Within PET-MAD (a learned potential), Pb making the Si(0)-Si(+3)-O diffusion jump at the (001)-oriented Si/SiO₂ boundary subjected to +3.0% strain (structural model A, entry no. 5: 2.33 Å Si-Si bond, 131° Si-O-Si angle) is found to have a defect formation energy relative to the atom in c-Si of 2.41 eV and an E_final − E_initial for the jump of 0.719 eV.

Within OrbMol (a learned potential, on PBE0 structures), the σ-bond insertion of SiHI into H₃Si–Br is found to have an E(separated reactants) − E(complex) of 30.92 kJ mol⁻¹ and an activation barrier for insertion of 4.04 kJ mol⁻¹.

Within PET-MAD (a learned potential), the (11-23) ruthenium grain boundary containing an interstitial oxygen impurity in cavity 1 is found to have a segregation energy per point defect of -1.74 eV, a grain-boundary energy γGB of 0.613 J m-2 and an excess volume per unit grain boundary area of 0.420 Å.

As at film void site 3 (neighbors Ti ×2, Si ×6) in a-Ti₀.₅₀Si₀.₅₀/Si contact stack sample #6 was studied in a tunnelling model on r2SCAN (VASP, unrelaxed), where its log10 of the specific contact resistance in Ω cm² equals -9.33.

Within r²SCAN, a Σ13(320) grain boundary in Mo (second structure) with C atoms at interstitial sites 1 and 2 is found to have a segregation energy per point defect of -2.39 eV, a grain-boundary energy γGB of 0.0558 J m-2 and an excess volume per unit grain boundary area of 0.443 Å.

Within PET-MAD (a learned potential), oxygen on -2%-strained Re_ML/Pt(111) is found to have an energy of adsorption of oxygen at 1/4 ML surface coverage of -4.38 eV, a differential O chemisorption energy (1/4 → 1/2 ML) of -4.16 eV, a differential O chemisorption energy (1/2 → 1 ML) of -3.78 eV and a perpendicular O–substrate stretch at θ = 1/4 ML of 498 cm-1.

a Σ13(510) grain boundary in Cu with O for its roomy atom was studied in PET-MAD (a learned potential), where its segregation energy per point defect equals -0.803 eV, its grain-boundary energy γGB equals 0.534 J m-2 and its excess volume per unit grain boundary area equals 0.715 Å.

Within r2SCAN (VASP, relaxed, k points: 3, spin orbit: False), Sb replacing Si in atomic layer 4 of the interface between amorphous Ti₀.₅₀(Si,Ge)0.50 and Si₀.₅Ge₀.₅ (site 1, coordinated to 1 Ge and 3 Si, wide sample 6) is found to have a segregation energy relative to the bulk of -0.626 eV, a ΔΦBn of -0.404 eV and an extra volume due to the impurity atom of 11.3 Å³.

Within r²SCAN, the Σ9(114) Mo GB co-doped with C at interstitial position 1 and O replacing the Mo atom with the large local volume is found to have a segregation energy per point defect of -1.06 eV, a grain-boundary energy γGB of 0.506 J m-2, an excess volume per unit grain boundary area of 1.29 Å and a specific grain boundary resistance of 1.356 fΩ m².

a Σ5(310) grain boundary in Mo with S at interstitial site 1 and substitutional C at the tight site was studied in LDA (SIESTA, on a learned potential's structure, single-ζ), where its specific grain boundary resistance equals 1.561 fΩ m².

Within r²SCAN, In substituting for Ge in plane 4 (site 3, 1 Ge and 3 Si neighbors) at the a-Ti₀.₅₀(Si,Ge)0.50/Si₀.₅Ge₀.₅ interface, sample 4 is found to have an extra volume due to the impurity atom of 3.94 Å³, an energy retained once the dopant has been removed of 0.00054 eV and a magnitude of the residual volume change ΔV_res after dopant removal of 0.46 Å³.

O hopping along Si²⁺-Si³⁺-O at a Si(001)/SiO2 interface, model B (entry 16: Si-Si 2.32 Å, Si-O-Si 138°) at +2.0% strain with charge +1 was studied in PET-MAD (a learned potential), where its formation energy relative to the equally charged host, with the atom's chemical potential taken in crystalline Si equals -2.06 eV and its E_final − E_initial for the jump equals 6.44 eV.

Within PET-MAD (a learned potential), O hopping along Si⁰-Si²⁺-NH(for O) at a Si(001)/SiO2 interface, model B (entry 10: Si-Si 2.33 Å, Si-O-Si 137°) at +2.0% strain with charge +1 is found to have a formation energy relative to the equally charged host, with the atom's chemical potential taken in crystalline Si of -1.06 eV and an E_final − E_initial for the jump of 4.10 eV.

Within r2SCAN (VASP), O₂ on the platinum (111) surface at an oxygen coverage of 3/8 monolayer (oxygen placed away from the pair) is found to have a barrier to O₂ dissociation of 0.54 eV, an energy of dissociative adsorption of O₂ of -0.656 eV and a work function before O₂ adsorption of 6.00 eV.

H₃Si–AsH₂ bond insertion by GaCl was studied in CCSD(T) (PySCF, jul-cc-pV(D+d)Z), where its E(separated reactants) − E(complex) equals 12.47 kJ mol⁻¹ and its energy change of the reaction equals -25.08 kJ mol⁻¹.

Within r2SCAN (VASP, relaxed), substitutional S on Ge site 1 (1 Ti, 3 Ge and 1 Si neighbors) in the amorphous Ti₀.₅₀(Si,Ge)0.50 contact film on Si₀.₅Ge₀.₅ (sample 1) is found to have a segregation energy relative to the bulk of -1.53 eV, a ΔΦBn of 0.0536 eV and an extra volume due to the impurity atom of 6.47 Å³.

a Σ17(410) grain boundary in Cu (structure 2) with S at interstitial sites 1 and 3 was studied in PET-MAD (a learned potential), where its segregation energy per point defect equals -1.04 eV and its excess volume per unit grain boundary area equals 1.39 Å.

Within PET-MAD (a learned potential), the O–Zn_Si–O hop of Ge at Si(001)/SiO₂ (model A, site 8, Zn at the Si⁴⁺ position, θ(Si–O–Si) = 134°, 125°) is found to have a defect formation energy relative to the atom in c-Si of -1.92 eV and an Em of 0 eV.

chemisorbed oxygen on Ni(111) with +1% lattice strain was studied in PET-MAD (a learned potential), where its energy of adsorption of oxygen at 1/4 ML surface coverage equals -3.64 eV, its differential O chemisorption energy (1/4 → 1/2 ML) equals -2.71 eV, its differential O chemisorption energy (1/2 → 1 ML) equals -0.985 eV and its perpendicular O–substrate stretch at θ = 1/4 ML equals 533 cm-1.

a Σ27(552) grain boundary in Mo with O in hole 1 and its roomy atom taken out and S for its tight atom was studied in PET-MAD (a learned potential), where its segregation energy per point defect equals -1.99 eV and its excess volume per unit grain boundary area equals 1.10 Å.

Within PET-MAD (a learned potential), Ga migration along O-Sc-O (Sc substituting for Si⁴⁺) at the Si(110)/SiO₂ interface (model C, around site 27, Si-O-Si angles 142° and 133°) is found to have an E_final − E_initial for the jump of -3.00 eV and an Em of 0.444 eV.

Within HSE06 with spin–orbit coupling, Ga_Si in layer 1 of the a-Ti₀.₅₀(Si,Ge)0.50/Si₀.₅Ge₀.₅ contact (wide sample 9, site 2, coordination: 1 Ti, 1 Ge, 3 Si) is found to have a segregation energy relative to the bulk of -0.831 eV and a ΔΦBn of 0.0268 eV.

Within HSE06 (our DFT code), O-covered Cu(111) is found to have an energy of adsorption of oxygen at 1/4 ML surface coverage of -1.17 eV, a differential O chemisorption energy (1/4 → 1/2 ML) of 0.63 eV, a differential O chemisorption energy (1/2 → 1 ML) of 1.57 eV and an adsorption-induced work-function shift ΔΦ at θ = 1/4 ML of 1.3 eV.

Within PET-MAD (a learned potential), oxygen on Tl(0001) at +1% strain is found to have an energy of adsorption of oxygen at 1/4 ML surface coverage of -2.49 eV, a differential O chemisorption energy (1/4 → 1/2 ML) of -2.70 eV, a differential O chemisorption energy (1/2 → 1 ML) of -1.13 eV and a perpendicular O–substrate stretch at θ = 1/4 ML of 169 cm-1.

Within r2SCAN (VASP, relaxed), As replacing Si in atomic layer 5 of the interface between amorphous Ti₀.₅₀(Si,Ge)0.50 and Si₀.₅Ge₀.₅ (site 1, coordinated to 1 Ge and 3 Si, wide sample 2) is found to have a segregation energy relative to the bulk of -0.52 eV, a ΔΦBn of -0.434 eV and an extra volume due to the impurity atom of 2.65 Å³.

Ge hopping along Si³⁺-Si³⁺-O at a Si(110)/SiO2 interface, model H (entry 10: Si-Si 2.32 Å, Si-O-Si 122°) at +4.0% strain was studied in r2SCAN (CP2K, on a learned potential's structure), where its defect formation energy relative to the atom in c-Si equals 2.91 eV and its E_final − E_initial for the jump equals 0.294 eV.

Within r2SCAN (CP2K, on a learned potential's structure, mesh: 2), Si migration along the Si²⁺–O–Si⁴⁺ path at the Si(001)/SiO₂ interface (model A, across-type path 19, Si–O–Si angle 144°) is found to have a defect formation energy relative to the atom in c-Si of 4.26 eV and an E_final − E_initial for the jump of -0.0237 eV.

Within PET-MAD (a learned potential), a Σ13(510) grain boundary in Mo, second form, with S for its roomy atom and S for its tight atom is found to have a segregation energy per point defect of -2.46 eV and an excess volume per unit grain boundary area of 0.665 Å.

Within PET-MAD (a learned potential), chemisorbed oxygen on Os(0001) with -1% lattice strain is found to have an energy of adsorption of oxygen at 1/4 ML surface coverage of -3.36 eV, a differential O chemisorption energy (1/4 → 1/2 ML) of -3.05 eV, a differential O chemisorption energy (1/2 → 1 ML) of -2.41 eV and a perpendicular O–substrate stretch at θ = 1/4 ML of 529 cm-1.

Within PET-MAD (a learned potential), a (11-24) grain boundary in Ru with B at interstitial sites 1 and 2 is found to have a segregation energy per point defect of -2.31 eV, a grain-boundary energy γGB of -0.593 J m-2 and an excess volume per unit grain boundary area of 0.514 Å.

Within PET-MAD (a learned potential), the C-doped Cu Σ9(221) grain boundary (C replacing Cu at the open site) containing a tight-site vacancy is found to have a segregation energy per point defect of -0.452 eV and an excess volume per unit grain boundary area of 0.865 Å.

chemisorbed oxygen on W(110) with +1% lattice strain was studied in PET-MAD (a learned potential), where its energy of adsorption of oxygen at 1/4 ML surface coverage equals -4.85 eV, its differential O chemisorption energy (1/4 → 1/2 ML) equals -5.01 eV, its differential O chemisorption energy (1/2 → 1 ML) equals -4.40 eV and its perpendicular O–substrate stretch at θ = 1/4 ML equals 494 cm-1.